Si(110), with one H on each top Si atom, then modified (H replaced by F: 7.2 per nm²), recoil ejection of SiF from the surface, kick along the outward normal to the group SiF as a whole, which has 3 Si-Si bonds to the surface and whose Si lies 1.33 Å below the highest atom, 1.25 nm² cell at 0 K, one trajectory after a recoil of 8.874 eV by r2SCAN molecular dynamics => displacement of the most displaced slab atom as the departing SiF clears the surface 1.36 angstrom
molybdenum (110) (clean starting surface, added sulfur coverage 4.8 nm⁻²), recoil ejection of MoS from the surface, kick along the outward normal to the group MoS as a whole with ligands that it shared with its neighbours, which has 10 Mo-Mo, 1 Mo-S and 2 S-Mo bonds to the surface and whose Mo lies 1.74 Å below the highest atom, 0.84 nm² cell at 0 K, one trajectory after a recoil of 11.47 eV by r2SCAN molecular dynamics => displacement of the most displaced slab atom as the departing MoS clears the surface 0.70 angstrom
ML MoS₂:O (O in place of S, 0.7 per nm²), recoil ejection of MoO from the surface, kick along the outward normal to the group MoO as a whole with ligands that it shared with its neighbours, which has 5 Mo-S and 2 O-Mo bonds to the surface and whose Mo lies 1.63 Å below the highest atom, 1.40 nm² cell at 0 K, one trajectory after a recoil of 19.47 eV by r2SCAN molecular dynamics => displacement of the most displaced slab atom as the departing MoO clears the surface 2.32 angstrom